First-principles data

dissociation step H2(a) → 2 H(a) over Mo(110) with an adlayer of 2.3 C6H6 per nm², 1.75 nm² cell by r²SCAN+rVV10//rev-vdW-DF2 (remark: the same calculation in rev-vdW-DF2 missed its lab check on clean surfaces' barriers; the clean surface's cell may differ in width) -> difference in gas-referenced transition-state energy between the covered and clean surfaces (covered − clean) -0.05 eV
amorphous InGaZnO_x (In/Ga/Zn molar ratio 1/2/1), H atom (neighbours Zn at 1.61 Å (which has 3 O), In at 1.92 Å (5 O); nearest O at 2.33 and 2.62 Å) at interstitial H (charge -1; as H on metal; nearest metals Zn at 1.6 Å, In at 1.9 Å, Ga at 2.8 Å, In at 2.9 Å and In at 2.9 Å) by HSE06 on r²SCAN geometries (remark: such values missed their lab check, which had only other elements; a learned potential made the glass; usually not the lowest form at this charge) -> ²H quadrupole coupling constant C_Q 0.077 MHz, asymmetry parameter of the nuclear quadrupole interaction 0.14
methylated amorphous SiO2 as a model for SiOCH, with 2.8 Si–CH3 nm⁻² and 1.4 OH nm⁻², reaction RuCpEt(CO)2 → Ru(C5H5)Et(CO)* + CO (RuCpEt(CO)2 = dicarbonyl(cyclopentadienyl)(ethyl)ruthenium) at a full inhibitor layer of acetic acid (bound by AcOH + OH* → C2H3O2* + H2O; 0.7 per nm²), 1.45 nm² cell, gas at 10 Pa by transition-state theory on optB88-vdW//r²SCAN+rVV10 (remark: not checked against measurements; from a constrained structure, not a true saddle; one patch of a glass that a learned potential made; the slab may have a lower form; with estimated vibrations) -> log10 of the site-normalised net rate (s⁻¹) at 150 °C, parallel reactions not considered -18.6, log10 of the site-normalised net rate (s⁻¹) at 250 °C, parallel reactions not considered -15.4, log10 of the site-normalised net rate (s⁻¹) at 350 °C, parallel reactions not considered -13.2
fourth intermediate in the aqueous cleavage of the Ge-Sn bond of GeF3-SnH3 (a cluster model of GeSn) by F⁻, 3 further explicit waters, etchant at 1 mol/L, associative path; at this point: with the bond broken and a new group on the center by B3LYP-D4/C-PCM -> interatomic distance r(Ge-Sn) for the bond to the departing group 4.854 Å
Ca-doped Sr3Ti2O7 (Ruddlesden-Popper phase, 1 Sr replaced per 2 formula units), stress-free, space group P1, the ideal Ruddlesden-Popper cell's axes a ≤ b by DFT (LDA) (remark: not checked against measurements; the cell is polar, so this may be a frozen ferroelectric's response; includes local shifts around the defects) -> ionic polarization calculated from formal charges 4.8 μC cm⁻²
TiB2 in No. 191, H_i, most stable site, H next to 1 B and 3 Ti by DFT (r2SCAN) -> H vibrational energy ħω (lowest of three modes, frozen host lattice) 117 meV, energy quantum of the second-highest of the three localised hydrogen vibrations with the host held fixed 191 meV, highest H vibrational frequency ħω in the rigid-lattice approximation 191 meV
amorphous InGaZnO4 (cooled at 3 K/ps), Zn atom (bonded to 3 O; to 4 O without the defect; 1.76 Å from the defect) at an O vacancy (charge 0; the missing O was bonded to 2 In, 1 Ga and 1 Zn; nearest metals Ga at 1.5 Å, Zn at 1.8 Å, In at 2.0 Å, In at 2.5 Å and Zn at 3.3 Å) by DFT (r2SCAN) (remark: not checked against measurements; a learned potential made the glass; with the core hole its sign may differ) -> initial-state chemical shift of the Zn 1s binding energy from its mean in the defect-free film 1.07 eV, initial-state contribution to the Zn 1s binding energy shift, referenced to the same atom with no defect present 0.95 eV
Al(CH3)2* + TiBr4* → Al(CH3)2Br* + TiBr3* on Al3Ti(110) (Al termination) by rev-vdW-DF2 (remark: this method missed its lab check; the program warned about an electronic state; further bonds break past the saddle) -> activation energy relative to the separately adsorbed reactants 0.34 eV
product complex of the gas-phase ligand exchange Ir(acac)(cod) + BH3 → IrH(cod) + BH2OC(CH3)(CHC(CH3)(O)), singlet; acac: acetylacetonate, cod: 1,5-cyclooctadiene by ωB97X-D3(BJ) -> S − S(separated reactants) at 298 K and 1 bar -188.9 J/(mol K), internuclear distance R(Ir–B) of the additional bond between the two reactant fragments 2.65 Å, MBO of the extra Ir–B bond between the two reactants 0.17, internuclear distance R(Ir–H) of the additional bond between the two reactant fragments 1.70 Å, MBO of the extra Ir–H bond between the two reactants 0.48, total Hirshfeld charge of the reactant 1 fragment 0.03 e
NiAl (110) surface, bare before adsorption, with 1.1 × 10¹⁴ F atoms/cm² adsorbed, 0.92 nm² cell by r²SCAN+rVV10 (remark: this method missed its lab check on level shifts) -> electron work function 5.35 eV, work function change relative to the unmodified surface 0.48 eV
gas-phase ion-pair formation e⁻ + Ti(C5Me5) → Ti⁺ + C5Me5⁻ + e⁻ by r²SCAN-D4//ωB97X-D3(BJ) (remark: not checked against measurements; a ground state's spin is unsure) -> minimum energy thermochemically required for the reaction at 0 K 8.78 eV
aqueous-phase NbO(OH)2-ONbO(OH)2, before any attack on the bond shown by the dash by B3LYP-D4/C-PCM -> interatomic distance r(Nb-O) for the bond to the departing group 1.918 Å
dissociation of adsorbed SiCl2F into SiClF* and Cl* on Si-terminated Mo3Si(110) by rev-vdW-DF2 (remark: not checked against measurements) -> ΔE_rxn (species adsorbed separately) 0.17 eV
C2H4 adsorbed on Si(100)-(2×1) with one NH2 and one H per dimer, all NH2 on the same side of the row, coverage 0.85 per nm², intact by r²SCAN+rVV10 (remark: at best metastable, as a reacted form is lower in r2SCAN+rVV10) -> net atoms-in-molecules (Bader) charge on the adsorbate 0.00 e, adsorbate-induced shift of the vacuum level -0.07 eV
the reaction ScCp2Cl* + AlH2* → ScCp2* + AlH2Cl* on Al/Sc-terminated Al3Sc(111) by RPBE//rev-vdW-DF2 (remark: this method puts whole depositions too far uphill) -> ΔE_rxn (species adsorbed separately) 0.56 eV
process SiF2Br(g) + e⁻ → SiFBr(g) + F⁺(g) + 2e⁻ by B2GP-PLYP-D3(BJ)//ωB97X-D3(BJ) (remark: not checked against measurements) -> minimum energy thermochemically required for the reaction at 0 K 21.98 eV
adsorbate-free Co(0001), O atom (bonded to C, and to 3 Co of the surface; accepting an H bond from O) of intact adsorbed acetylacetone (enol), coverage 1.19 per nm² by PBEsol ΔSCF on r²SCAN+rVV10 geometries (remark: not checked against measurements) -> core-level O 1s binding-energy shift (relative to O bonded to C in gaseous Hacac, after adding the adsorbate-free surface's work function) -0.77 eV
beta-Si3N4 in No. 176, C_Si-O_N pair, charge -1, C1 symmetry, local vibrational mode: the 2nd highest of 2, mainly a stretch of Si-C, in a phonon gap by PBEsol at r²SCAN's lattice (remark: its lab check passed, but had no case like this; may lie within the host's longitudinal optical band) -> harmonic wavenumber 744 1/cm
the gas-phase reaction Al(N(CH3)2)2Cp → Al(N(CH3)2)2 + Cp by CCSD(T)//PBE0-D3(BJ) (remark: not checked against measurements) -> ΔH_298K of reaction 317.3 kJ/mol
C6H6 adsorbed on Si-terminated Mo5Si3(110) by r²SCAN+rVV10//rev-vdW-DF2 (remark: the same calculation in rev-vdW-DF2 missed its lab check) -> chemisorption or physisorption energy (negative if bound) -0.62 eV, E_f (vs. CH4(g), H2(g)) 6.65 eV
surface reaction BN(CH3)2_ads → N(CH3)2_ads + B_ads on single-crystal W(110) by harmonic transition-state theory on rev-vdW-DF2 (remark: this method missed its lab check on barriers) -> log10(kf/s⁻¹) at 200 °C -0.5, log10(kf/s⁻¹) at 300 °C 1.9, log10(kf/s⁻¹) at 400 °C 3.5, log10(k_rev/s⁻¹) at 300 °C, per site at unit coverages 5.5
hydroxylated ZrO2(-111) in the monoclinic phase, with 4.5 bridging OH/nm², bis(ethylcyclopentadienyl)ruthenium adsorbed on a full inhibitor layer of acetylacetone (enol) (bound by Hacac + OH* → C5H7O2* + H2O; 3.0 per nm²), 1.33 nm² cell by optB88-vdW//r²SCAN+rVV10 (remark: not checked against measurements) -> adsorption energy for molecular (undissociated) adsorption, negative if favorable -0.88 eV
clean TiN (100) facet, bis(cyclopentadienyl)ruthenium adsorbed, 1.16 nm² cell by RPBE//r²SCAN+rVV10 (remark: not checked against measurements) -> adsorption energy for molecular (undissociated) adsorption, negative if favorable 0.33 eV
fluorinated m-HfO2(-111) with 18.3 F/nm², ligand transfer F* + SiCl4 → Cl* + SiFCl3, which hands Cl to a top Hf atom (originally bonded to 5 F and 3 O; already with 2 Cl in place of as many F; already 2.8 Å from its original site), 1.31 nm² cell by transition-state theory on rev-vdW-DF2//r²SCAN+rVV10 (remark: r2SCAN+rVV10 missed its lab check on barriers; a higher saddle may lie on the way; the barrier may be largely the molecule's release from another site; the starting surface has a lower form; the surface is metastable, as it has a lower form) -> log10 of the rate in s⁻¹ at which a free site reacts over the barrier with the gas at 1 Torr, 150 °C -7.8, log10 of the rate in s⁻¹ at which a free site reacts over the barrier with the gas at 1 Torr, 250 °C -6.2, log10 of the rate in s⁻¹ at which a free site reacts over the barrier with the gas at 1 Torr, 350 °C -5.1, log10 of the first-order rate constant in s⁻¹ for reaction of the adsorbed reactant at 150 °C -0.2, log10 of the first-order rate constant in s⁻¹ for reaction of the adsorbed reactant at 250 °C 2.0, log10 of the first-order rate constant in s⁻¹ for reaction of the adsorbed reactant at 350 °C 3.6
cubic AlAs, O_As-H_i pair, charge 0, Cs symmetry, local vibrational mode: the highest of 10 found about its light atoms, mainly a stretch of Al-H by HSE06 at r²SCAN's lattice (remark: further local modes may be missing; rough, as the stretch pulls hard on its neighbours) -> harmonic wavenumber for a supercell of 64 lattice sites with single-k-point sampling 1619 1/cm
CH3I on Ni-terminated δ-Ni2Si(100), axes b < a < c by rev-vdW-DF2 (remark: this method missed its lab check on binding energies) -> ΔG_ads (harmonic approximation, 200 °C, 10 Pa) 0.01 eV, ΔG_ads (harmonic approximation, 300 °C, 10 Pa) 0.24 eV, ΔG_ads (harmonic approximation, 400 °C, 10 Pa) 0.47 eV
Ta(HCl)(NH2)Cl2 adsorbed on N-terminated ε-TaN(10-11) by rev-vdW-DF2 (remark: some starts fell apart, so it may be short-lived) -> shortest Ta-N distance (adsorbate Ta, surface N) 2.20 Å, minimum Ta-Ta bond length between adsorbate and surface 2.81 Å, shortest Cl-Ta distance (adsorbate Cl, surface Ta) 2.53 Å, shortest N-Ta distance (adsorbate N, surface Ta) 2.22 Å, maximum Ta–Cl bond distance in the adsorbate 2.62 Å, Cl–H bond length in the adsorbate 1.32 Å
Al-doped HfO2/SiO2 bilayer on the Si(001) substrate, Si dangling bond (backed by three Si) (charge -1; 0.3 Å into the Si from the Si/SiO2 interface at the channel's upper face; nearest its centre are Si at 0.0 Å, Si at 2.4 Å and Si at 2.4 Å) in a stack by PBEsol on HSE06 geometries (remark: atoms' shifts narrowly missed their lab check; one small model of the interface) -> initial-state Si 2p binding energy shift due to the defect, for a single atom 3.7 Å from the defect centre -0.38 eV, initial-state Si 2p binding energy shift due to the defect, for a single atom 3.8 Å from the defect centre -0.37 eV, defect-induced initial-state Si 2p binding-energy shift averaged over 2 atoms 3.9 Å from the defect center (lower-valued of 2 site types at that distance) -0.33 eV, defect-induced Si 2p core-level binding energy shift (initial-state approximation, single atom at 3.9 Å from the defect centre, higher-valued of 2 groups there) -0.14 eV, initial-state ΔBE(Si 2p) due to the defect (avg. of 2 atoms, 4.0 Å from defect center) -0.34 eV, initial-state O 1s binding energy shift due to the defect, for a single atom 4.0 Å from the defect centre -0.16 eV
LaAl2 in No. 227, 0.2 at.% excess La by PBEsol + transition-state theory with r²SCAN vibrations (remark: the same calculation in r2SCAN missed its lab check on diffusion in compounds; a lower path may exist) -> Arrhenius activation energy of the La net-transport diffusion coefficient (not the tracer one) at 300 °C 1.68 eV, log10 D_La (cm²/s) at 100 °C, net transport, not tracer -27.9, log10 D_La (cm²/s) at 300 °C, net transport, not tracer -19.9, log10 D_La (cm²/s) at 400 °C, net transport, not tracer -17.7
decomposition of surface-bound CH4 to surface-bound CH3 and H on Ir(111) with 7.8 coadsorbed CH per nm², 1.03 nm² cell by optB88-vdW//rev-vdW-DF2 (remark: the same calculation in rev-vdW-DF2 missed its lab check on clean surfaces' barriers) -> activation energy from the adsorbed reactant 1.22 eV, reverse activation barrier from the separately adsorbed products 0.84 eV, transition-state energy referenced to the vapour-phase reactant 1.00 eV, difference in gas-referenced transition-state energy between the covered and clean surfaces (covered − clean) 0.49 eV
aqueous cleavage of the Si-O bond of Si(OH)3-OH by acetic acid, 3 further explicit waters, etchant at 1 mol/L, associative path by ωB97M-V/SMD//B3LYP-D4 (remark: this method missed its lab check) -> overall free-energy barrier ΔG‡ (25 °C, largest climb from the reactants or any earlier minimum) 68.9 kJ/mol, common logarithm of the transition-state theory (TST) rate per bond per second in 1 molar etchant at 25 °C 0.7, Eyring log(k2/M⁻¹ s⁻¹) per bond at 25 °C and infinite dilution 0.7
the gas-phase reaction Pt(CO)3(PH3) → Pt(CO)3 + PH3 by a collision-limit estimate on CCSD(T)//PBE0-D3(BJ) (remark: not checked against measurements) -> log10 of an upper bound on the high-pressure rate constant in s⁻¹ at 200 °C 11.2, log10 of an upper bound on the high-pressure rate constant in s⁻¹ at 300 °C 12.3, log10 of an upper bound on the high-pressure rate constant in s⁻¹ at 400 °C 13.1